Calculated properties

formula & space group & case & theory & remark & result \\
\hline
Ag1 Cs2 I1 & P4/mmm & - & PBEsol & - & elastic constant C$_{13}$ 6.32 GPa; elastic constant C$_{33}$ 19.82 GPa; elastic constant C$_{44}$ 7.47 GPa; polycrystalline Poisson's ratio ν (Hill average) 0.229; longitudinal sound speed in the polycrystalline material 2.081 km s⁻¹; transverse elastic wave velocity in the polycrystal 1.234 km s⁻¹ \\
Ba2 La1 O6 Ta1 & R-3 & uniaxially strained by +0.8% along [1-100] & r²SCAN & without LO-TO splitting & highest phonon wavenumber at q = 0 (without LO–TO splitting) 782 cm-1 \\